{"formula": "near-interface H interstitial in HfO₂/Ge(001)", "case": "0.2 Å into the amorphous HfO2 from interface 1, the upper (001) face of Ge against HfO2, bonded to 1 O at charge +1, bonded to 1 O at charge -1", "xc": "HSE", "remark": "one site in one model; one charge is only metastable; includes a wider rearrangement of the stack; the H stays a proton, with its electrons on the stack's own atoms; its depth differs with its charge; this method missed its lab check", "ε(+1/0) − E_VBM, Ge [eV]": 0.81, "trap depth below the Ge conduction band, +1/0 transition [eV]": -0.14, "ε(+1/0) − E_VBM, a-HfO₂ [eV]": 2.70, "depth of the (+1/0) defect level below the conduction band edge of amorphous HfO₂ [eV]": 2.85}
{"formula": "near-interface H interstitial in Al₂O₃/Ge(001)", "case": "2.2 Å into the amorphous Al2O3 from interface 2, the lower (001) face of Ge against Al2O3, bonded to 1 O at charge +1, bonded to 1 O at charge -1", "xc": "HISS", "remark": "one site in one model; one charge is only metastable; the H stays a proton, with its electrons on the stack's own atoms; the same calculation in HSE06 missed its lab check", "ε(+1/0) − E_VBM, Ge [eV]": 1.21}
{"formula": "V_O near the GeO₂/Ge(110) interface", "case": "layer: amorphous GeO₂, distance from interface 1: 0.6 Å, bonded atoms: 2 Ge", "xc": "HSE", "remark": "one site in one model; one charge is only metastable; this method missed its lab check", "ε(+2/+1) − E_VBM, Ge [eV]": -0.52, "trap depth below the Ge conduction band, +2/+1 transition [eV]": 1.18, "ε(+2/+1) − E_VBM, a-GeO₂ [eV]": 2.69, "depth of the (+2/+1) defect level below the conduction band edge of amorphous GeO₂ [eV]": 2.50, "ε(+2/0) − E_VBM, Ge [eV]": -0.68, "trap depth below the Ge conduction band, +2/0 transition [eV]": 1.34}